First-principles data

We ran DFT (PBEsol) on TaVC<sub>2</sub> [Pmm2] and found that its D(E) averaged from about 0.4 eV below to about 0.4 eV above E<sub>F</sub> is 0.854 states/eV per atom and its maximum local spin moment is 0.000 Bohr magnetons.

When neutral antisite lithium on the silver sublattice (Li<sub>Ag</sub>) in Li<sub>4</sub>AgCuBi<sub>2</sub> [R3m] (32-atom supercell) is calculated with vdW-DF2, the D(E) averaged from about 0.4 eV below to about 0.4 eV above E<sub>F</sub> is 0.078 states/eV per atom.

When a neutral molybdenum-site vacancy (V<sub>Mo</sub>) (site 3 of 3) in TiMoN<sub>2</sub> [C2/m] (32-atom supercell) is calculated with DFT (PBEsol), the D(E) averaged from about 0.4 eV below to about 0.4 eV above E<sub>F</sub> is 0.429 states/eV per atom.

We ran r2SCAN meta-GGA on Pd<sub>5</sub>PtGe<sub>3</sub> [Amm2] and found that its D(E) averaged from about 0.4 eV below to about 0.4 eV above E<sub>F</sub> is 0.231 states/eV per atom and its formation energy referenced to the P-62m phases of Pt<sub>2</sub>Ge and Pd<sub>2</sub>Ge is -21.56 meV atom⁻¹.